Simulation summary

Cu2NiCo [Imm2], +3% uniaxial deformation along [001]; PBE; density of electronic states g(E) within roughly 0.2 eV on either side of the Fermi level: 1.026 states/eV per atom; average vF: 2.555 10⁵ m/s; DOS spin polarization near EF: -64.67 %; largest on-site spin moment: 1.581 Bohr magnetons
NbHf2O6 [P-3m1]; MACE-MPA-0 (machine-learned potential) (remark: without LO-TO splitting); highest optical phonon frequency at Γ: 595 cm-1
SnIn4Au3 [P4mm], at the lattice parameters of Cu3In4Sn; rev-vdW-DF2 (remark: doubtful); density of electronic states g(E) within roughly 0.2 eV on either side of the Fermi level: 0.378 states/eV per atom
ordered GaTe0.5Se0.5 [R3m], (0001)-plane biaxial strain: -3.6%; PET-OMAD-S+D3(BJ) (machine-learned potential); strain energy per atom: 21.78 meV atom⁻¹; ⟨σ∥⟩ (tension positive): -4.112 GPa